Lu3ScC2Cl4 (space group No. 6); r2SCAN+D3(BJ); volume per atom: 20 A^3/atom